{"compound": "α-cristobalite SiO₂(101) surface with 4.9 single silanol groups per nm²", "system": "band of the O-H stretch of OH bonded to Si (the lower in wavenumber of 2 such; one mode per cell) at the reacting site after the step O-SiMe3* + Si2Cl6 → O-Si(SiCl3)Cl2* + SiMe3Cl (earlier: SiMe3(NMe2) binds at O-H and loses NMe2 as HNMe2; SiCl3 = trichlorosilyl), cell area 1.6 nm²", "method": "r2SCAN+rVV10", "remark": "not checked against measurements; the product may have lower forms", "IR band intensity per simulation cell (electric field along the surface normal) [km/mol]": 4.9}